First-principles data

With DFT-PBEsol, we obtain for Ga substituting for Pt in Fe3PtNi4 [I4/mmm] (1 in 4) a ΔE_sub of -0.23 eV.
With DFT-PBEsol, we obtain for a neutral Ru vacancy (site 1 of 4) in Nb2Ru7Al5 [P2/m] (28-atom cell) (remark: doubtful: the average over energy may be far from the value at the Fermi level itself, and can even change the other way) a density of electronic states g(E) within roughly 0.4 eV on either side of the Fermi level of 0.460 states/eV per atom.
With r²SCAN+SOC, we obtain for a Hf_Ca center in CaAl4O7 [C2/c, #15] (1 out of 4) (remark: doubtful: the moment doesn't fit the electron count, so bands are partly filled on this k-mesh) a net magnetic moment of the simulation cell (spin only) of 0.866 μ_B, a maximum atom-resolved spin moment of 0.633 μ_B and a largest orbital moment magnitude on any atom of 0.013 μ_B.
With DFT-HSE06, we obtain for SrMg2O3 [Immm, #71] a theoretical band gap of 4.92 eV.
With DFT-PBEsol, we obtain for AgCuAl2S4 [I-42m, #121] a Debye temperature ΘD from the average sound velocity of 333.1 K.
Calculations on the (11-20) surface of CsKZn2As2 [P-3m1] (10.5 Å film) with DFT-r2SCAN yield a valence band maximum below the vacuum level of 3.63 eV.
Calculations on double perovskite Ca2FeOsO6(010) [P2_1/c, #14] (film thickness 5.5 Å) with DFT-PBEsol (remark: doubtful) yield a net spin moment of 0.20 Bohr magnetons per atom.
With DFT (LDA), we obtain for a P_Se center (site 1 of 4) in CdZn5S2Se4 [P3m1, #156] (1 out of 12) (remark: doubtful: it includes the strain energy of another functional's geometry) a ΔE_sub of 1.80 eV.
Calculations on Nb5Mo5Si6 [P1, #1] with r²SCAN+SOC yield a density of electronic states g(E) within roughly 0.4 eV on either side of the Fermi level of 0.547 states/eV per atom.
Calculations on La5RuTe4(001) [I4/m, #87] (film thickness 6.4 Å) with r²SCAN+SOC yield a density of electronic states g(E) within roughly 0.2 eV on either side of the Fermi level of 0.807 states/eV per atom.
With DFT-PBEsol, we obtain for a Mn_Cr center (6-fold site) in Cr3AgO8 [P-1, #2] (1 out of 9) (remark: doubtful: it relaxed to a cell whose proportions differ from the given one's by over 8%) a ΔE_sub of 0.96 eV.
With DFT-r2SCAN, we obtain for CaBiSbO4 [Cm, #8] an isotropic aggregate VP of 3.672 km/s, a speed of sound (shear waves, polycrystal) of 2.105 km/s and a Debye temperature ΘD from the average sound velocity of 271.9 K.